crystal  system  functional  remark  result
otherwise clean Si(001)-(2×1) surface  reaction BCl* → B* + Cl* (decomposition of an adsorbed fragment; the group's Cl moves to a surface Si atom that is bonded to its site) bridging neighbouring atoms of two dimers in one row (Si and Si), periodic surface cell, 2.36 nm²  transition-state theory on r2SCAN+rVV10  this method missed its lab check on barriers; a state with two lone dangling bonds may have a lower, spin-polarized form; the surface rearranged as it relaxed  base-10 logarithm of the barrier-crossing rate constant in s⁻¹ at 400 °C 2.5; base-10 logarithm of the barrier-crossing rate constant in s⁻¹ at 600 °C 4.9; base-10 logarithm of the barrier-crossing rate constant in s⁻¹ at 800 °C 6.4; base-10 logarithm of the barrier-crossing rate constant in s⁻¹ at 1000 °C 7.4
α-cristobalite SiO2 cut along the (101) plane and hydroxylated to 4.9 Q³ Si–OH groups per nm²  etch step (*O)3SiCl + HF(g) + H2O(g) → (*O)2SiClF + *OH + H2O(g) (HF breaking the Si-O back bond, with H2O as the proton's relay), supercell cross-section 1.63 nm²  transition-state theory on HSE06-D3(BJ)//r2SCAN+rVV10  r2SCAN+rVV10 missed its lab check on barriers; a higher saddle may lie on the way; a lower path may exist  log10(k/s⁻¹) for barrier crossing from the adsorbed state at 25 °C -17.5; log10(k/s⁻¹) for barrier crossing from the adsorbed state at 250 °C -4.9; log10(k/s⁻¹) for barrier crossing from the adsorbed state at 600 °C 1.7
clean Si(001)-(2×1) with one subsurface Ge atom just below the reaction site  reaction PH3(g) → PH2* + H* (dissociative adsorption) at the two atoms of one dimer (bare Si and bare Si), periodic surface cell, 2.36 nm²  transition-state theory on HSE06-D3(BJ)//r2SCAN+rVV10  r2SCAN+rVV10 missed its lab check on barriers  log10(k/s⁻¹) from the adsorbed state at 400 °C 7.2; log10(k/s⁻¹) from the adsorbed state at 600 °C 8.4; log10(k/s⁻¹) from the adsorbed state at 800 °C 9.2; log10(k/s⁻¹) from the adsorbed state at 1000 °C 9.7